DFT results

ωB97M-V//ωB97X-D3(BJ) run on the gas-phase dissociation GeMe3(tBu)⁺ → GeMe2(tBu)⁺ + CH3 (remark: not checked against measurements) finished: dissociation energy at 0 K = 1.56 eV
ωB97M-V//ωB97X-D3(BJ) run on gas-phase dissociation ZnMe(O2CH)⁻ → ZnMe⁻ + O2CH (remark: not checked against measurements) finished: dissociation energy at 0 K = 3.94 eV
ωB97M-V//ωB97X-D3(BJ) run on the gas-phase dissociation CrOCl4⁻ → CrCl4 + O⁻ (remark: not checked against measurements) finished: dissociation energy at 0 K = 5.65 eV
ωB97M-V//ωB97X-D3(BJ) run on gas-phase dissociation WCp(NO)⁻ → WCp⁻ + NO (remark: not checked against measurements; a ground state's spin is unsure) finished: dissociation energy at 0 K = 4.23 eV
ωB97M-V//ωB97X-D3(BJ) run on breakup of the free negative ion RhCl(CO)⁻ into Rh(CO)⁻ and Cl fragments (remark: not checked against measurements; unsure, as CCSD(T) disagrees) finished: dissociation energy at 0 K = 5.14 eV
ωB97M-V//ωB97X-D3(BJ) run on the gas-phase dissociation SeO2F2⁻ → SeO2F + F⁻ (remark: not checked against measurements) finished: dissociation energy at 0 K = 2.93 eV
ωB97M-V//ωB97X-D3(BJ) run on Co(CO) + Cl⁺ dissociation channel of isolated CoCl(CO)⁺ (remark: not checked against measurements; spin-contaminated) finished: dissociation energy at 0 K = 8.95 eV
ωB97M-V//ωB97X-D3(BJ) run on gas-phase dissociation LaH(vinyl)2⁺ (rearranged) → LaH(vinyl)⁺ + C2H3 (remark: not checked against measurements) finished: dissociation energy at 0 K = 3.55 eV
ωB97M-V//ωB97X-D3(BJ) run on the gas-phase dissociation InMe(OSiMe3)⁺ → In(OSiMe3)⁺ + CH3 (remark: not checked against measurements) finished: dissociation energy at 0 K = 2.68 eV
ωB97M-V//ωB97X-D3(BJ) run on breakup of the free negative ion IrFCl₃⁻ into IrFCl₂⁻ and Cl fragments (remark: not checked against measurements) finished: dissociation energy at 0 K = 3.55 eV
ωB97M-V//ωB97X-D3(BJ) run on gas-phase dissociation WCp⁻ → W⁻ + Cp (remark: not checked against measurements; a ground state's spin is unsure) finished: dissociation energy at 0 K = 3.11 eV
ωB97M-V//ωB97X-D3(BJ) run on gas-phase dissociation EtCpH⁺ → C5H5 (SMILES [C]1=CC=CC1) + C2H5⁺, parent molecule: 1-ethylcyclopentadiene (remark: not checked against measurements) finished: dissociation energy at 0 K = 4.77 eV
ωB97M-V//ωB97X-D3(BJ) run on LaCl₂(AsH₃) + Cl⁺ dissociation channel of isolated LaCl₃(AsH₃)⁺ (remark: not checked against measurements) finished: dissociation energy at 0 K = 9.36 eV
ωB97M-V//ωB97X-D3(BJ) run on gas-phase dissociation NEtMe⁻ → MeN=CH2 + CH3⁻, parent molecule: ethylmethylaminyl radical (remark: not checked against measurements) finished: dissociation energy at 0 K = 1.55 eV
ωB97M-V//ωB97X-D3(BJ) run on dissociation of RuF₃⁻ into RuF₂ and F⁻ in the gas phase (remark: not checked against measurements) finished: dissociation energy at 0 K = 2.85 eV
ωB97M-V//ωB97X-D3(BJ) run on AsOI + O⁺ dissociation channel of isolated AsO₂I⁺ (remark: not checked against measurements) finished: dissociation energy at 0 K = 5.82 eV
ωB97M-V//ωB97X-D3(BJ) run on breakup of the free negative ion AsO₂I⁻ into AsO₂⁻ and I fragments (remark: not checked against measurements) finished: dissociation energy at 0 K = 0.95 eV
ωB97M-V//ωB97X-D3(BJ) run on dissociation of HfCl₂(OH)⁻ into HfCl(OH) and Cl⁻ in the gas phase (remark: not checked against measurements; the spin-orbit correction may lower a closed shell slightly too much) finished: dissociation energy at 0 K = 2.50 eV
ωB97M-V//ωB97X-D3(BJ) run on gas-phase dissociation Ge(vinyl)2⁺ → Ge(vinyl)⁺ + C2H3 (remark: not checked against measurements) finished: dissociation energy at 0 K = 2.11 eV
ωB97M-V//ωB97X-D3(BJ) run on the gas-phase dissociation Pd(allyl)(OH)⁺ → Pd(allyl)⁺ + OH (remark: not checked against measurements) finished: dissociation energy at 0 K = 1.32 eV
ωB97M-V//ωB97X-D3(BJ) run on the gas-phase dissociation HfCpBr3⁺ → HfBr3 + Cp⁺ (remark: not checked against measurements) finished: dissociation energy at 0 K = 3.67 eV
ωB97M-V//ωB97X-D3(BJ) run on the gas-phase dissociation As2⁺ → As⁺ + As, parent molecule: diarsenic (remark: not checked against measurements; an atom's spin-orbit lowering may be too small) finished: dissociation energy at 0 K = 3.87 eV
ωB97M-V//ωB97X-D3(BJ) run on the gas-phase dissociation AuBr2⁺ (rearranged) → AuBr + Br⁺ (remark: not checked against measurements; includes a large, rough spin-orbit shift; a ground state's spin is unsure; the ion may have a lower form) finished: dissociation energy at 0 K = 3.74 eV
ωB97M-V//ωB97X-D3(BJ) run on gas-phase dissociation CF3OCF=CF2⁺ → CF3OCFCF + F⁺, parent molecule: perfluoro(methyl vinyl ether) (remark: not checked against measurements) finished: dissociation energy at 0 K = 13.55 eV